Computed values

When HgCd4Mg3Se8 [No. 6] is calculated with LDA, the a is 7.285 Å, the unit cell dimension b is 4.229 Å, the cell parameter along the c axis is 13.74 Å, the density is 5.314 g/cm³, the average nearest-neighbor distance ⟨dNN⟩ is 2.565 Å and the β (conventional cell) is 90.02 degrees.
When SbBN2 [No. 155] (12 GPa) is calculated with rev-vdW-DF2, the a is 4.938 Å, the cell parameter along the c axis is 21.90 Å, the density is 5.189 g/cm³, the average nearest-neighbor distance ⟨dNN⟩ is 1.604 Å and the mean bond length between the Sb site and its 3 nearest neighbours is 2.088 Å.